When trigonal LiCsGeF6 (#149) (biaxially strained by +1.5% in the (0001) plane) is calculated with SevenNet-l3i5 (machine-learned potential) (remark: without LO-TO splitting), the highest zone-center phonon frequency is 559 cm-1.

When trigonal AlGa2Ni2 (#164) is calculated with SOGGA, the theoretical band gap is 0.0 eV.

When tetragonal PbInIr2 (#123) is calculated with r²SCAN, the formation energy is 0.2 eV/atom.

When Ta4AuC2As (P-6m2) is calculated with r²SCAN, the resistivity from phonons at 300 K (in the basal plane) is 24.06 μΩ cm, the resistivity from phonons at 300 K (along c) is 57.69 μΩ cm, the electron-phonon coupling constant λ is 0.302 and the electrons' mean free path at 300 K is 7.994 nm.